Crystal, Space group, System, lab value, Functional, Remark, Result
B2 AlRu, Pm3̄m, "(110) facet, 10.6 Å thick layer", -, DFT (PBEsol), -, DOS near EF (about ±0.2 eV) 0.984 states/eV per atom
LiNa₅Cl₄Br₂, C2, -, -, DFT (PBEsol), doubtful, hole conductivity effective mass (directional harmonic mean) 1.618 m_0
GaInO₃, R3̄, "(0001) facet, 9.5 Å thick layer", -, DFT (PBEsol), -, EA 4.70 eV
Pd, Fm3̄m, -, "bulk modulus = 180.8 GPa (298 K, isothermal)", DFT (PBE), -, B0 169 GPa
chalcopyrite CuGaSe2, I-42d, "(110) surface, 7.9 Å film", -, rVV10, doubtful: it includes the strain energy of another functional's geometry, E_surf 0.52 J m⁻²
AlInSc₆N₈, Pmmm, "neutral scandium-site vacancy (V_Sc) (site 3 of 3), cell size N_atoms = 32", -, DFT (PBE), -, average outward breathing displacement of the defect's nearest neighbours 0.141 Å; largest displacement of a host atom 0.160 Å
Ga₂Sc₃YN₆, Pmm2, -, -, PET-OMAD-S (machine-learned potential), -, volume 11.2 Å3/atom
ordered Sc₀.₅In₀.₅N, R3̄m, -, -, DFT (PBE), -, B0 181 GPa
Al₂Ga₃PSb₃As, Cm, -, -, DFT (PBEsol), -, volume 26.0 Å3/atom
Sb₃GaSe₂S₂Te₂, -, sheet, -, r²SCAN+D3(BJ), doubtful, VBM depth below vacuum 4.96 eV
Al₄ZnPd, R3̄m, "substitutional indium impurity at the zinc site (In_Zn), 1 out of 4", -, DFT (PBEsol), -, substitution energy E_sub 0.70 eV
CdPb₄S₄Se, Cm, -, -, PET-MAD-S 1.6 (machine-learned potential), -, heat of formation -0.69 eV/atom
SnCuO₂, P4mm, "sheet, 1L nanosheet", -, PBEsol+D3, doubtful: it includes the strain energy of another functional's geometry, heat of formation -0.72 eV/atom
PbTh, R3̄m, "(112̄0) facet, 7.0 Å thick layer", -, MACE-MPA-0 (machine-learned potential), -, E_surf 0.84 J m⁻²
w-BN, P6₃mc, "(112̄0) facet, 7.6 Å thick layer", "BN (cubic, F-43m): electron affinity = -0.3 eV", DFT (PBEsol), -, EA 2.77 eV
rhombohedral Al₄C₃, R3̄m, "neutral aluminum-site vacancy (V_Al) (site 2 of 2), cell size N_atoms = 28", -, DFT (PBEsol), doubtful, total magnetic moment per cell 0.302 Bohr magnetons; maximum local spin moment 0.059 Bohr magnetons
MnP-type PtSi, -, "(001) facet, 9.0 Å thick layer", -, WC, -, DOS near EF (about ±0.2 eV) 0.409 states/eV per atom
ordered GaSe₀.₇₅S₀.₂₅, P3m1, "substitutional silicon impurity at the gallium site (Si_Ga) (site 3 of 4), dopant: Si, 25%", -, r²SCAN+D3(BJ), doubtful, cell length a 3.753 Å; length of lattice vector c 15.54 Å; mean dopant-site bond length (CN = 4) 2.377 Å; per-atom volume change ΔV/V0 -0.174 %
ordered Sn₀.₂₅Si₀.₂₅Ge₀.₅, P3m1, "substitutional arsenic impurity at the germanium site (As_Ge) (next to 1 Ge and 3 Sn), +2% equibiaxial strain parallel to (0001), As doping level 12.5%", -, DFT-LDA, -, DOS near EF (about ±0.4 eV) 0.222 states/eV per atom
GaAlIn₃N₂Sb₃, Cm, "(010) facet, 8.0 Å thick layer", -, DFT (PBE), -, calculated electronic band gap 0.37 eV
Pd2Pt4Ge3, Amm2, -, -, DFT-LDA, -, volume 14.7 Å3/atom
ZrSiC₂, P3m1, "substitutional nitrogen impurity at the carbon site (N_C) (site 2 of 6), 1 out of 24", -, DFT (PBEsol), "doubtful: the moment doesn't fit the electron count, so bands are partly filled on this k-mesh", calculated width of the largest electronic gap close to EF 0.763 eV; calculated energy gap between occupied and unoccupied states 0.000 eV
Ga₂GeSiO₇, Cm, "(010) facet, 12.4 Å thick layer", -, MACE-MPA-0 (machine-learned potential), -, E_surf 1.26 J m⁻²
SnHgCO, R3m, "neutral mercury-site vacancy (V_Hg), relative to the pure elements, supercell of 64 atoms", -, MACE-MPA-0 (machine-learned potential), -, defect formation enthalpy ΔHf 1.14 eV
ordered NaCl₀.₆I₀.₄, C2/m, "(100) facet, 12.3 Å thick layer", -, PW91, -, EA 2.75 eV
FePd, P63/mmc, "(10-10) surface, 4.6 Å film", -, DFT (PBEsol), -, average distance from each atom to its closest neighbor 2.478 Å; distance between the top and bottom atomic planes of the slab 3.624 Å; min. internuclear distance 2.361 Å
In₄FeMnO₈, F4̄3m, -, -, SevenNet-0 (machine-learned potential), not the ground state, B0 128 GPa
InGa5Te6, Cm, -, -, r²SCAN+D3(BJ), -, volume 31.4 Å3/atom
PtNiSi2, P4mm, "(110) surface, 4.6 Å film", -, vdW-DF2, -, DOS near EF (about ±0.2 eV) 0.229 states/eV per atom
normal spinel SnMg₂O₄, Fd3̄m, -, -, SevenNet-l3i5 (machine-learned potential), -, Γ-point frequency of the computational cell's topmost phonon branch 681.8 cm^-1
Ga₈P₇N, Fm3̄m, -, -, DFT (PBE), -, mass density 5.031 g/cm^3; average distance from each atom to its closest neighbor 2.462 Å; cell length a 10.14 Å; average bond length from N to its 6 closest atoms 2.341 Å; average bond length from P to its 6 closest atoms 2.566 Å
ZrHf₅N₆, P2/m, -, -, r²SCAN+rVV10, -, DOS near EF (about ±0.4 eV) 0.282 states/eV per atom